| compound | symmetry | case | functional | remark | E_vac − E_CBM [eV] | experiment |
|---|---|---|---|---|---|---|
| (1 1 0)-oriented AgBa2Sb surface | #225 | t_film = 11.6 Å | PBEsol | - | 2.69 | - |
| Al2SeS | R3m | sheet, 2 layers | r2SCAN+D3(BJ) | - | 4.02 | - |
| Zn3SeTe2 | P3m1 | (11-20) surface, 4.3 Å film | RPBE+D3 | - | 2.94 | - |
| lithium indium telluride (LiInTe2) | #156 | (11-20) surface, t_film = 9.0 Å | PBE+D3(BJ) | - | 4.39 | - |
| caesium oxide (Cs2O) | #166 | (11-20) surface, t_film = 4.3 Å | LDA | - | 0.64 | Cs2O (R-3m): electron affinity = 0.6 eV (approximate) |
| (10-10)-oriented 2H-aluminum phosphide surface | - | t_film = 16.7 Å | PBEsol | - | 3.97 | - |
| chalcopyrite ZnSiP2 | I-42d | (110) surface, 17.2 Å film | PBE | - | 4.60 | - |
| MgO | Fm-3m | (001) surface, 12.6 Å film | PBE0@PBE | - | 0.96 | MgO (Fm-3m): electron affinity = 1 eV |
| GaAl3N3P | P3m1 | (11-20) surface, 6.6 Å film | PBE | - | 3.80 | - |
| SnCdS2 | #160 | two-dimensional (2D) nanosheet, layer number N = 1 | r2SCAN+D3(BJ) | doubtful | 4.52 | - |
| (1 1 0)-oriented zinc-blende indium phosphide surface | #216 | t_film = 4.2 Å | vdW-DF2 | - | 3.73 | electron affinity = 4.38 eV (single crystal, (110) face, photoelectric threshold minus gap) |
| lithium nitride hydride (Li4NH) | #88 | (0 0 1) surface, t_film = 12.3 Å | LDA | - | 1.61 | - |